Calculated properties

At the r2SCAN level, ZrPtAl (P6̄2m) (-2% strain applied along the [11̄00] axis) shows a strain-induced change in total energy of 2.549 meV/atom and a σ (uniaxial, tension positive) of -2.103 GPa.

At the LDA level, an atomically thin sheet of cobalt(II) iodide (constrained to the CdI₂ lattice) shows a maximum local spin moment of 0.901 Bohr magnetons.

According to HSE12, CuNb₂Sb₃ (P4̄m2) has a theoretical band-gap energy of 0.00 eV.

According to PBEsol, TaIr₂Co (Amm2) (remark: without LO-TO splitting) has a highest phonon wavenumber at q = 0 (without LO–TO splitting) of 247 cm^-1.

At the HSE06 level, FeCo₃Ag (Cmcm) shows a net magnetization of 1.79 μ_B/atom.

At the HSE06 level, Au₃Sb₂ (Ibam) shows a theoretical band-gap energy of 0.00 eV.

At the PBEsol level, Nb₃Ir₂ (P4/mmm) shows a cell volume per atom of 16.0 Å3/atom.

According to HSE06+D3, C10H4F2O2Te (Pnma) (remark: doubtful: two programs disagree under rVV10) has a unit cell dimension a of 20.31 Å and a lattice constant c of 4.156 Å.

According to PBEsol, ordered Mg₀.₄Zn₀.₆S₀.₂Se₀.₈ (R3m) (+3% (101̄0) biaxial strain) has a directionally averaged hole effective mass (harmonic mean) of 0.327 mₑ, a strain-induced change in total energy of 12.15 meV/atom and a mean biaxial stress (tension positive) of 2.808 GPa.

At the PET-OMat-S (machine-learned potential) level, Zn₃PrBi₂ (P3̄m1) (+1.2% (0001) biaxial strain) shows a cell volume per atom of 24.5 Å3/atom.

At the BEEF-vdW level, Rb₂TiBr₄I₂ (C2/m) shows an enthalpy of formation of -1.57 eV per atom.

At the PBEsol level, L12 ErPt₃ shows a bulk modulus B0 of 199 GPa.

At the LDA level, V₃Co (Pm3̄n) (+3% strain applied along the [110] axis) (remark: doubtful: the average over energy may be far from the value at the Fermi level itself, and can even change the other way) shows an average DOS within approximately ±0.2 eV of the Fermi level of 0.861 states/eV per atom.

At the r2SCAN level, BeTl₂GeTe₄ (Fmm2) (remark: doubtful: the gap is so narrow that the bands may be crossed or inverted) shows a theoretical band-gap energy of 0.03 eV.

According to HSEsol, tellurium (P4₁) has an electron effective mass m* of 0.57 mₑ. Experiment gives Te (P3121) an electron mass of 0.08 m_e (density-of-states).

According to HSE06, CaIn₂Te₄ (I422) (-1.5% (001) biaxial strain) has a theoretical lowest direct band-gap energy E_dir of 1.670 eV, a directionally averaged hole effective mass (harmonic mean) of 0.440 mₑ, a strain-induced change in total energy of 2.688 meV/atom and a mean biaxial stress (tension positive) of -0.829 GPa.